Calculated properties

At the r²SCAN level, sulfur at the Σ9 (114)[1-10] symmetric tilt grain boundary in fcc copper (substitutional at a Cu site 3.0 Å from the GB plane, one solute per 1.08 nm²) (remark: this method missed its lab check) shows a solute segregation energy, referenced to a substitutional site in bulk Cu (negative values favour segregation) of -0.21 eV.